Calculations on an O vacancy with added H and F near the interface of monoclinic HfO2(001) on amorphous SiO2 (0.2 Å from interface 1, on the monoclinic HfO₂ side) with HISS (remark: one site in one model; not checked against measurements) yield a H + F binding energy vs. free atoms, positive when bound, at fixed charge state +1 of 7.61 eV, a H + F binding energy vs. free atoms, positive when bound, at fixed charge state 0 of 8.85 eV, a H + F binding energy vs. free atoms, positive when bound, at fixed charge state -2 of 8.99 eV and a binding energy (positive if bound) relative to a free H atom and a free F atom (Fermi level at the CBM of monoclinic HfO2) of 8.99 eV.
Calculations on SiHCl3 adsorbed on Ni/Si-terminated NiSi(111) precovered with 1.9 (EtCp) per nm² (1.54 nm² cell) with rev-vdW-DF2 yield a longest intra-adsorbate Cl-Si bond length of 2.06 Å and an internal Si-H bond length of the adsorbate of 1.48 Å.
Calculations on a 2-atom Re cluster on the bare MgO(100) surface (most stable configuration found, no reaction with the surface) with r2SCAN+rVV10 (remark: this method missed its lab check) yield an energy gain per atom on clustering of isolated adatoms (positive if clustering is favourable) of 1.68 eV, an energy to remove one atom from the cluster as an isolated adatom of 3.37 eV, an energy per metal atom referenced to the bulk phase of the metal of 5.13 eV and an E_bind per atom, free-atom reference (positive = stable) of 2.83 eV.
With r2SCAN+rVV10, we obtain for the reaction AlMe3 → AlMe2* + Me* (dissociative adsorption) on bare Ta(110) surface (in-plane supercell area 1.23 nm²) a zero-point vibrational energy (ZPVE) correction to the barrier height, measured from the adsorbed state of -0.04 eV, a zero-point correction to E_TS, with the separated reactants as the zero of energy of -0.04 eV, a zero-point energy correction to the adsorption energy before reaction of 0.00 eV and a change in zero-point energy from the separated reactants to the product of -0.01 eV.
With r2SCAN, we obtain for Sc on Si's site next to interstitial C in 4H-SiC (P63mc) (on the quasi-cubic site of Si, net spin 0 μB at charge +1 and 1 μB at charge 0) (remark: from an extrapolated curve; such barriers missed their lab check, and real ones can be far lower) a classical electron capture barrier at charge +1 from the configuration coordinate diagram of 0.30 eV.
Calculations on an O atom (bonded to 2 In, 1 Ga and 1 Zn; 3.68 Å from the defect) at interstitial H (charge +1; as a hydroxyl; nearest metals Zn at 2.3 Å, Zn at 2.5 Å, Zn at 2.8 Å, Ga at 3.1 Å and Zn at 3.1 Å) in non-crystalline In–Ga–Zn oxide with [In]:[Ga]:[Zn] = 3:1:2 with r2SCAN (remark: such values missed their lab check; a learned potential made the glass) yield a ¹⁷O quadrupole coupling constant (C_Q) of -2.80 MHz and an asymmetry η_Q of the quadrupole coupling tensor of 0.68.
With r2SCAN ΔSCF on r2SCAN+rVV10 geometries, we obtain for a surface O atom (bonded to 3 Al; accepting an H bond from O; 2.9 Å below the adsorbate-free surface's top heavy atom) beside the adsorbed product of the step O-H* + Si2Cl6 → O-Si(SiCl3)Cl2* + HCl (SiCl3 = trichlorosilyl) on a-Al₂O₃ (7.2 OH/nm²) (surface coverage 0.90 nm⁻²) (remark: its lab check passed, but had no case like this; one small patch, and a learned potential made the glass; the surface is metastable, as it has a lower form; the product may have lower forms) a BE(O 1s) relative to E_vac of the surface prior to adsorption (single-line experimental calibration) of 535.95 eV, an O 1s binding energy shift relative to the substrate peak of -0.08 eV, an O 1s BE shift from the substrate line (initial-state part only) of -0.10 eV and a core-hole screening contribution to the O 1s BE shift relative to the substrate signal of 0.02 eV.
Calculations on the gas-phase protolysis RuCl4 + CH3CH(CH3)OH → Ru(CH3CH(CH3)O)Cl3 + HCl with transition-state theory with Eckart tunneling on CCSD(T)//ωB97X-D3(BJ) (remark: the same calculation in ωB97M-V missed its lab check on rates; a ground state's spin is unsure; its basis overbinds saddles with such heavy atoms, so the barrier is probably too low) yield a decadic logarithm of the reaction rate constant in cm³ per molecule per second at 100 °C in the high-pressure limit of -14.8, a decadic logarithm of the reaction rate constant in cm³ per molecule per second at 200 °C in the high-pressure limit of -14.9, a decadic logarithm of the reaction rate constant in cm³ per molecule per second at 300 °C in the high-pressure limit of -14.8 and a decadic logarithm of the reaction rate constant in cm³ per molecule per second at 400 °C in the high-pressure limit of -14.8.
Calculations on bismuth-doped diamond (Fd-3m, 1.56% of C sites substituted, 2.8×10²¹ cm⁻³) (non-SOC calculation, ordered array of neutral impurities, host at its undoped r2SCAN lattice constants) with r2SCAN (remark: not checked against measurements; its carriers are neither clearly free nor bound) yield a change in VBM energy due to doping, with the host atom cores as reference of 0.307 eV, a VBM spectral weight of 75 %, a projection of the VBM state onto Bi of 9.8 %, a shift of the conduction band minimum on doping, referenced to the host atomic cores of -0.208 eV, a remaining spectral weight at the bottom of the conduction band of 86 % and a bismuth character of the conduction band edge of 11 %.
With RPBE on rescaled r2SCAN geometries, we obtain for the W_Mo-H_i pair in Mo (Im3̄m) (2.88 Å pair in a 108-site cell, 2 host atoms common to both first shells, H–Mo coordination number 4) (remark: not checked against measurements) a binding energy (positive for attraction) of -0.014 eV.
With ωB97M-V//r2SCAN+rVV10, we obtain for the ligand transfer F* + GaCl3 → Cl* + GaFCl2, which hands Cl to a top La atom (originally bonded to 9 F) on LaF3(0001) (1.33 nm² cell) (remark: r2SCAN+rVV10 missed its lab check on barriers; a higher saddle may lie on the way; a lower path may exist) a ΔE‡ relative to the adsorbed state of 1.08 eV, an apparent activation barrier relative to the separated reactants of -0.67 eV and a reverse activation energy from the adsorbed products of 0.32 eV.
Calculations on the reaction Si-H + HCl → Si-Cl + H2 of one molecule with one Si-H bond in amorphous hydrogenated silicon with 10 at.% hydrogen content (simulated as H₁₂Si₁₀₈) (selected Si–H bond, r = 1.49 Å, low TS energy, Si (attacked) 1.49 Å from H and 2.34, 2.36, 2.37 Å from its Si neighbours, H (leaving) bound to 1 Si) with transition-state theory on r2SCAN+rVV10 (remark: not checked against measurements; a learned potential made the glass; other bonds change too; may be several orders of magnitude too high; the highest of 3 saddles; a higher saddle may lie on the way; no tunnelling or back reaction) yield a base-10 logarithm of the unimolecular rate constant in s⁻¹ for reaction of the pre-reactive complex at 25 °C of -7.7.
Calculations on Bi on the Cd site in zinc-blende CdTe (charge +1, atom: Cd with 4 Te at 2.82 to 2.88 Å, 4.7 Å from the defect) with PBEsol ΔSCF on r2SCAN geometries (remark: such values missed their lab check, which had only other elements) yield a Cd 3d core-level shift relative to the perfect crystal of 0.27 eV.
With r2SCAN, we obtain for the Cl-Cl pair (Cl off-centre on a vacant Ru site) in Ru (P63/mmc) (96-site supercell, 3.22 Å apart, on lattice sites 3.79 Å apart, sharing no host neighbours, each Cl beside 3 Ru) (remark: this method missed its lab check on indium's pairs in Cu and Ag; may include binding to the vacancy beside Cl) a binding energy (positive for attraction) of 0.168 eV.
Calculations on an O atom (bonded to 1 Ga and 2 Zn; 2.35 Å from the defect) at an O vacancy holding one H (charge -1; as H on metal; the missing O was bonded to 1 Ga and 3 Zn; nearest metals Zn at 1.6 Å, Zn at 2.2 Å, Zn at 2.2 Å, Ga at 2.3 Å and Zn at 3.3 Å) in a-GaZnO (Ga:Zn = 1:5) with HSE06 on r2SCAN geometries (remark: such values missed their lab check; a learned potential made the glass; it may ionize in a larger cell; metals trap two of the electrons, and in HSE06 such forms are almost never as stable as charge +1) yield a ¹⁷O quadrupole coupling constant (C_Q) of 3.87 MHz.
Calculations on the band of the antisymmetric C-H stretch of CH3 bonded to Si (4 modes per cell) at the reacting site after the step O-H* + SiMe3(NEt2) → O-SiMe2(NEt2)* + CH4 on alpha-cristobalite SiO₂ (101) surface carrying 4.9 × 10¹⁴ single silanols/cm² (1.6 nm² per periodic cell) with PBEsol (remark: the product may have lower forms) yield a ⟨d⟩ of the stretching bonds of 1.103 Å.